Calculated properties

Crystal & Space group & Functional & Second-order elastic constant C44 [GPa] & Poisson's ratio (Voigt–Reuss–Hill average) & Polycrystalline longitudinal elastic wave velocity vl [km/s] & Shear sound speed (polycrystalline) [km/s] & θD from elastic constants [K] \\
\hline
SrRuNiSi2 & I-4m2 & PET-OMat-S (machine-learned potential) & 74.15 & 0.198 & 5.324 & 3.267 & 413.1 \\